First-principles data

BaLaNO in Pca21, (010) surface, 8.6 Å film; DFT (PBEsol); valence band maximum below the vacuum level 1.68 eV
NaScS₂ in #166, As incorporated on the S sublattice, substitution level 1/14; HSE06 hybrid DFT (remark: doubtful: a hybrid seldom loses a moment, so this one has probably kept a false state from its start); theoretical widest DOS gap near the Fermi level EF 2.084 eV; theoretical energy separation between the highest filled and lowest empty states 0.000 eV; total spin magnetic moment of the cell 0.000 Bohr magnetons; highest spin magnetic moment among all atomic sites 0.000 Bohr magnetons